formula; space group; functional; calculated band-gap energy [eV]
Co5RuMo2; #38; DFT-r2SCAN; 0.00